Computed values

- pristine Ru(0001), C atom (bonded to 2 H, C and Ru; one of 2 alike) of intact adsorbed tricarbonyl(2,3-dimethylbutadiene)ruthenium, areal coverage of 0.99 per square nanometer: RPBE ΔSCF on r2SCAN+rVV10 geometries (remark: its lab check passed, but had no case like this; at best metastable, as a reacted form is lower; a charge-transfer final state, so the main line may lie higher) C 1s binding energy (referenced to the Fermi level, calibrated to one measured line) 283.75 eV
- TaI adsorbed on the Al-terminated Al₃Ta(110) surface: optB88-vdW//rev-vdW-DF2 (remark: the same calculation in rev-vdW-DF2 missed its lab check) formation energy w.r.t. Ta(s) + HI(g) + H₂(g) -0.35 eV
- unsupported 2-cation-layer ZrO₂ (001) slab cleaved from the monoclinic P21/c phase, per face and per 27 Å² cell: 2 O exchanged, each for 2 F: one-shot HSE06 on r2SCAN+rVV10 orbitals and geometries (remark: this method missed its lab check; the k-mesh can miss a band edge) bulk-referenced ionization potential (average of the two surfaces) 10.45 eV
- CH₂ on unpassivated, bare Rh(111), intact molecule, surface coverage 1.01 nm^-2: rev-vdW-DF2 (remark: the same calculation in r2SCAN+rVV10 missed its lab check; at best metastable, as a reacted form is lower in r2SCAN+rVV10) electronic adsorption energy ΔE_ads, exothermic negative -4.44 eV
- cubic Al₂Y (space group #227), Y–vacancy pair on the Al sublattice: DFT (PBEsol) (remark: the same calculation in r2SCAN missed its lab check on diffusion in compounds) migration energy ΔEm 1.39 eV, activation enthalpy of diffusion, ΔHf + ΔHm, at stoichiometry and 300 °C 4.24 eV
- zinc-blende GeSi (space group F-43m), Bi on Si's site, ordered model, charge +1, no free-carrier scattering: r2SCAN + T-matrix and Boltzmann transport (remark: this method missed its lab check on dopants that give free carriers; the real, disordered material conducts heat much less well) n_defect for a 10% reduction in κL at 300 K 5.7e+17 cm⁻³, n_defect for a 50% reduction in κL at 300 K 2.6e+19 cm⁻³
- hydroxylated cubic bixbyite In₂O₃(111) (3.4 bridging OH/nm²), O atom (in ClMoO2; bonded to Mo, and to In of the surface; one of 2 alike) of the adsorbed product of the step O-H* + MoO2Cl2 → O-MoO2Cl* + HCl, areal coverage of 0.56 per square nanometer: PBEsol ΔSCF on r2SCAN+rVV10 geometries (remark: not checked against measurements; the product may have lower forms; less sure, as electrons probably drifted into a level that the hole pulls down) EB(O 1s) − EB(O 1s, O bonded to Mo in MoO₂Cl₂ gas) -2.56 eV
- CaF2 (space group Fm-3m), interstitial Ni: r2SCAN with HSE06 band edges (remark: a lower state may be missing; less sure for a partly filled d or f shell; an unsure finite-size correction; the host's gap may be too narrow) (+2/+1) thermodynamic transition level above the valence band edge 4.57 eV, (+2/+1) thermodynamic transition level below the conduction band edge 4.88 eV